Simulation summary

Calculations on the W_In-V_Ga complex in InGaZnO4 in P2/m, monoclinic (ordered cation arrangement, at the In site with 6 O nearest neighbours, mean distance 2.19 Å, net magnetization 1 μB in charge state +1 and 0 μB in charge state 0, metastable structure in charge state +1) with HISS + one-dimensional multiphonon theory with HSE06 coupling (remark: the same atoms are lower as another defect; other routes probably dominate; such values missed their lab check badly, and real capture can be far faster) yield a direct multiphonon electron capture cross-section at room temperature, charge state +1 of 2.5e-18 cm².
With DD-r2SCAN + one-dimensional multiphonon theory with HSE06 coupling, we obtain for a defect pair of chlorine on the carbon site and vanadium on the silicon site in 4H-SiC (C_h plus Si_h, net spin 2 μB at charge 0, 3 μB at charge -1, metastable at charge 0) (remark: the spin is unsure; depends on the cell's size; from an extrapolated curve; such values missed their lab check badly, and real capture can be far faster) a direct multiphonon electron capture cross-section at room temperature, charge state 0 of 2.2e-14 cm².
With HISS + one-dimensional multiphonon theory with HSE06 coupling, we obtain for the Fe_Ga-In_Ga complex in α-GaN (spin magnetic moments of 4 and 5 μB in charge states +1 and 0, respectively) (remark: the carrier changes its orbital on the way; from an extrapolated curve; such values missed their lab check badly, and real capture can be far faster) a direct NMP hole capture cross section, 300 K, charge state 0 of 5.4e-16 cm².
With HISS + one-dimensional multiphonon theory with HSE06 coupling, we obtain for vanadium on the titanium site in anatase TiO2 in I41/amd, tetragonal (spin magnetic moments of 1 and 2 μB in charge states 0 and -1, respectively) (remark: the carrier changes its orbital on the way; from an extrapolated curve; such values missed their lab check badly, and real capture can be far faster) a direct multiphonon electron capture cross-section at room temperature, charge state 0 of 3.2e-14 cm².
With HSE06 + one-dimensional multiphonon theory, we obtain for the N_O-V_O complex in sapphire (Al2O3) (spin magnetic moments of 0 and 1 μB in charge states +1 and 0, respectively) (remark: from an extrapolated curve; other routes probably dominate; such values missed their lab check badly, and real capture can be far faster) a direct multiphonon electron capture cross-section at room temperature, charge state +1 of 4.7e-21 cm², a direct multiphonon electron capture cross-section at 150 K, charge state +1 of 2.1e-21 cm², a direct multiphonon electron capture cross-section at 450 K, charge state +1 of 2.5e-20 cm², an electron capture coefficient Cn at room temperature by direct multiphonon capture, initial charge state +1 of 8.9e-14 cm³/s and a thermal activation energy of σn near 300 K, electron capture at q = +1 of 0.08 eV.
With r2SCAN + one-dimensional multiphonon theory with HSE06 coupling, we obtain for the Ti_Hf-N_i complex in monoclinic HfO2 (N↑ − N↓ equivalent to 1 μB at q = -2 and 0 μB at q = -3, higher-lying local minimum at q = -2) (remark: one charge is never the lowest (negative U); the same atoms are lower as another defect; such values missed their lab check badly, and real capture can be far faster) a direct multiphonon electron capture cross-section at room temperature, charge state -2 of 7.3e-22 cm².
With r2SCAN + one-dimensional multiphonon theory with HSE06 coupling, we obtain for Pd_Al in wurtzite AlN (spin magnetic moments of 2 and 1 μB in charge states -1 and -2, respectively) (remark: from an extrapolated curve; other routes probably dominate; such values missed their lab check badly, and real capture can be far faster) a direct multiphonon electron capture cross-section at room temperature, charge state -1 of 2.7e-22 cm².
With HISS + one-dimensional multiphonon theory with HSE06 coupling, we obtain for the Ga_Si-Cr_i complex in Si-I (spin magnetic moments of 4 and 5 μB in charge states +1 and 0, respectively) (remark: the carrier changes its orbital on the way; from an extrapolated curve; other routes probably dominate; such values missed their lab check badly, and real capture can be far faster) a direct NMP hole capture cross section, 300 K, charge state 0 of 2e-18 cm².
With HISS + one-dimensional multiphonon theory with HSE06 coupling, we obtain for vanadium on the boron site in BN in F-43m, cubic (spin magnetic moments of 0 and 1 μB in charge states +2 and +1, respectively) (remark: depends on where the coupling is taken; such values missed their lab check badly, and real capture can be far faster) a direct NMP hole capture cross section, 300 K, charge state +1 of 1e-23 cm².
With HISS + one-dimensional multiphonon theory with HSE06 coupling, we obtain for the Al_Si-C_Si complex in beta-Si3N4 (spin magnetic moments of 2 and 1 μB in charge states +1 and 0, respectively) (remark: the same atoms are lower as another defect; a lower electronic state was found; a real capture probably passes through an excited state; such values missed their lab check badly, and real capture can be far faster) a direct NMP hole capture cross section, 300 K, charge state 0 of 3.9e-16 cm².
With HISS + one-dimensional multiphonon theory with HSE06 coupling, we obtain for N_i in monoclinic ZrO2 in P21/c, monoclinic (spin magnetic moments of 1 and 0 μB in charge states -2 and -3, respectively) (remark: one charge is never the lowest (negative U); the carrier changes its orbital on the way; other routes probably dominate; such values missed their lab check badly, and real capture can be far faster) a direct multiphonon electron capture cross-section at room temperature, charge state -2 of 1.8e-22 cm².
With r2SCAN + one-dimensional multiphonon theory with HSE06 coupling, we obtain for the As_Si-C_O complex in α-quartz SiO2 in P3221, trigonal (spin magnetic moments of 0 and 1 μB in charge states +1 and 0, respectively) (remark: it has rearranged away from the named sites; the same atoms are lower as another defect; depends on where the coupling is taken; such values missed their lab check badly, and real capture can be far faster) a direct NMP hole capture cross section, 300 K, charge state 0 of 3.5e-18 cm².